HSE06 predicts that a La–C defect pair (La_Hf–C_O) in monoclinic hafnium oxide [P21/c] (charge 0, spin 1/2, on the O site with 4 Hf at a mean 2.20 Å, about C1 symmetry, nucleus: Hf with 6 O at 2.00 to 2.35 Å and 1 C at 2.13 Å, 2.13 Å from the atom with the most spin) (remark: the isotropic part lacks core polarization) has a principal ¹⁷⁷Hf hyperfine value (smallest in size) of -13.2 MHz, a principal ¹⁷⁷Hf hyperfine value (middle in size) of -16.1 MHz and a principal ¹⁷⁷Hf hyperfine value (largest in size) of -16.6 MHz.